{"compound": "defect complex of an oxygen vacancy and an added hydrogen atom near the a-HfO2/a-Al2O3 heterointerface", "system": "0.9 Å into the amorphous Al2O3 from interface 1", "method": "r2SCAN", "remark": "one site in one model; shallow levels aren't counted; the passivant doesn't stay bonded at the defect; a nearby site is lower; a lower state of another sort isn't counted; includes a wider rearrangement of the stack; its depth differs with its charge", "stable charge with the Fermi level at the VBM of amorphous HfO2 [e]": 3, "stable charge with the Fermi level at the CBM of amorphous HfO2 [e]": -1}